Calculations on CuBr (space group Pa-3) (pressurized to 2 GPa) with DFT (PBE) yield a lowest optical phonon at the zone centre (negative if imaginary) of 45.39 cm⁻¹.

With DFT (PBE), we obtain for ZrHfO4 (space group P-4m2) (under biaxial strain of +1% in the (001) plane) a lowest optical phonon at the zone centre (negative if imaginary) of -25.61 cm⁻¹.

Calculations on In2AsSb (space group P-4m2) with DFT (PBE) yield a lowest optical phonon at the zone centre (negative if imaginary) of 42.74 cm⁻¹.

Calculations on FeCoNi (space group Imm2) with SevenNet-l3i5 (machine-learned potential) yield a lowest optical phonon at the zone centre (negative if imaginary) of 168.1 cm⁻¹.

With DFT-LDA, we obtain for Cs2InGaSe4 (space group I-42m) a lowest optical phonon at the zone centre (negative if imaginary) of 49.78 cm⁻¹.

With PET-OMat-S (machine-learned potential), we obtain for Pd2TiNiGe2 (space group P-6m2) a lowest optical phonon at the zone centre (negative if imaginary) of -42.46 cm⁻¹.

With DFT (PBE), we obtain for MoAg (space group Cmmm) (under biaxial strain of -2% in the (100) plane) a lowest optical phonon at the zone centre (negative if imaginary) of 100.1 cm⁻¹.

With r2SCAN+D3(BJ), we obtain for AgNO2 (space group Imm2) a lowest optical phonon at the zone centre (negative if imaginary) of 38.29 cm⁻¹.